First-principles data

We ran DFT (PBEsol) on the (100) surface of Pb3SSeTe (I4mm) (4.4 Å film) and found that its average nearest-neighbour interatomic distance is 2.853 Å, its vertical distance between the film's topmost and bottommost nuclei is 2.947 Å and its closest atom–atom distance is 2.737 Å.
When the (11-20) surface of TaNb3Mo2 (P-3m1) (6.8 Å film) is calculated with DFT (PBEsol), the average nearest-neighbour interatomic distance is 2.733 Å, the vertical distance between the film's topmost and bottommost nuclei is 4.605 Å and the closest atom–atom distance is 2.692 Å.
We ran DFT (PBEsol) on the BGaAlP₃(010) surface (Imm2, no. 44) (film thickness 7.2 Å) and found that its average nearest-neighbour interatomic distance is 2.152 Å, its vertical distance between the film's topmost and bottommost nuclei is 5.842 Å and its closest atom–atom distance is 1.925 Å.
We ran DFT (PBEsol) on the MoN(101̄0) surface (P6₃/mmc, no. 194) (film thickness 4.9 Å) and found that its average nearest-neighbour interatomic distance is 2.068 Å, its vertical distance between the film's topmost and bottommost nuclei is 3.792 Å and its closest atom–atom distance is 2.064 Å.
When the (010) surface of In5P3As2 (Cm) (4.3 Å film) is calculated with DFT (PBE), the average nearest-neighbour interatomic distance is 2.541 Å, the vertical distance between the film's topmost and bottommost nuclei is 2.975 Å and the closest atom–atom distance is 2.512 Å.
When the CrTaO₄(110) surface (I4₁md, no. 109) (film thickness 9.3 Å) is calculated with DFT (PBEsol), the average nearest-neighbour interatomic distance is 1.900 Å, the vertical distance between the film's topmost and bottommost nuclei is 8.938 Å and the closest atom–atom distance is 1.860 Å.
When the orthorhombic NiSi(100) surface (Pnma, no. 62) (film thickness 7.6 Å) is calculated with DFT (LDA), the average nearest-neighbour interatomic distance is 2.247 Å, the vertical distance between the film's topmost and bottommost nuclei is 6.596 Å and the closest atom–atom distance is 2.213 Å.
We ran DFT (PBE) on the ZrO₂(100) surface (Pca2₁, no. 29) (film thickness 8.0 Å) and found that its average nearest-neighbour interatomic distance is 2.017 Å, its vertical distance between the film's topmost and bottommost nuclei is 7.382 Å and its closest atom–atom distance is 1.988 Å.
We ran DFT (PBEsol) on a (100) film of TiIrO4 (about 10 Å thick ({110} on the underlying tetragonal axes), with Se for the outermost O) and found that its average nearest-neighbour interatomic distance is 2.016 Å, its z_max − z_min of the atomic positions is 10.48 Å and its first-neighbor distance from a substitutional site to the film's host atoms is 2.592 Å.
We ran DFT (PBEsol) on the orthorhombic RhGe(100) surface (film thickness 11.3 Å) and found that its average nearest-neighbour interatomic distance is 2.448 Å, its vertical distance between the film's topmost and bottommost nuclei is 10.34 Å and its closest atom–atom distance is 2.420 Å.
When the monoclinic GaAlO₃(100) surface (film thickness 5.9 Å) is calculated with DFT (PBE), the average nearest-neighbour interatomic distance is 1.856 Å, the vertical distance between the film's topmost and bottommost nuclei is 4.068 Å and the closest atom–atom distance is 1.835 Å.
When a (001) film of ZnPt (about 7 Å thick, with Cd for the outermost Pt) is calculated with DFT (PBEsol), the average nearest-neighbour interatomic distance is 2.528 Å, the z_max − z_min of the atomic positions is 6.103 Å and the first-neighbor distance from a substitutional site to the film's host atoms is 2.566 Å.
When a 2D slab of HfSeTe (Cm, no. 8) (layer number N = 1) is calculated with PBE+D3(BJ), the average nearest-neighbour interatomic distance is 2.733 Å, the z_max − z_min of the atomic positions is 3.704 Å, the cell parameter a is 3.801 Å and the unit-cell parameter b is 13.23 Å.
We ran DFT (PBEsol) on a (001)-oriented surface of moganite (SiO₂) (film thickness 13.7 Å) and found that its average nearest-neighbour interatomic distance is 1.594 Å, its vertical distance between the film's topmost and bottommost nuclei is 12.54 Å and its closest atom–atom distance is 1.538 Å.
We ran DFT (PBEsol) on the Ru₂Al₃(001) surface (I4/mmm, no. 139) (film thickness 14.3 Å) and found that its average nearest-neighbour interatomic distance is 2.518 Å, its vertical distance between the film's topmost and bottommost nuclei is 12.50 Å and its closest atom–atom distance is 2.467 Å.
We ran DFT (PBE) on the AlN(101̄0) surface (film thickness 5.4 Å) and found that its average nearest-neighbour interatomic distance is 1.802 Å, its vertical distance between the film's topmost and bottommost nuclei is 3.518 Å and its closest atom–atom distance is 1.780 Å.
We ran r2SCAN+D3(BJ) on a sheet of TiSnS2Se2 (Cm) (2 layers) and found that its average nearest-neighbour interatomic distance is 2.511 Å, its z_max − z_min of the atomic positions is 9.040 Å and its mean interlayer distance is 6.053 Å.
We ran DFT (PBE) on the YScInN₃(010) surface (Imm2, no. 44) (film thickness 4.7 Å) and found that its average nearest-neighbour interatomic distance is 2.253 Å, its vertical distance between the film's topmost and bottommost nuclei is 2.605 Å and its closest atom–atom distance is 2.154 Å.
We ran DFT (PBEsol) on the PtNi₃Al₄(100) surface (Cmmm, no. 65) (film thickness 8.7 Å) and found that its average nearest-neighbour interatomic distance is 2.462 Å, its vertical distance between the film's topmost and bottommost nuclei is 8.360 Å and its closest atom–atom distance is 2.411 Å.
We ran DFT (PBE) on the FePd₃(110) surface (Pmmm, no. 47) (film thickness 4.5 Å) and found that its average nearest-neighbour interatomic distance is 2.585 Å, its vertical distance between the film's topmost and bottommost nuclei is 2.317 Å and its closest atom–atom distance is 2.508 Å.
When a 2D slab of MoSeTe (Pnma, no. 62) (number of layers: 2) is calculated with r2SCAN+D3(BJ), the average nearest-neighbour interatomic distance is 2.589 Å, the z_max − z_min of the atomic positions is 10.71 Å and the mean interlayer distance is 6.960 Å.
We ran DFT (PBE) on the bcc Fe(001) surface (Im3̄m, no. 229) (film thickness 7.1 Å) and found that its average nearest-neighbour interatomic distance is 2.453 Å, its vertical distance between the film's topmost and bottommost nuclei is 5.716 Å and its closest atom–atom distance is 2.445 Å.
When the B20 AlPt(001) surface (film thickness 4.9 Å) is calculated with DFT (PBEsol), the average nearest-neighbour interatomic distance is 2.505 Å, the vertical distance between the film's topmost and bottommost nuclei is 3.112 Å and the closest atom–atom distance is 2.478 Å.
We ran DFT (PBE) on the Li₂MgSnGe₂(112̄0) surface (R3m, no. 160) (film thickness 4.5 Å) and found that its average nearest-neighbour interatomic distance is 2.682 Å, its vertical distance between the film's topmost and bottommost nuclei is 2.790 Å and its closest atom–atom distance is 2.624 Å.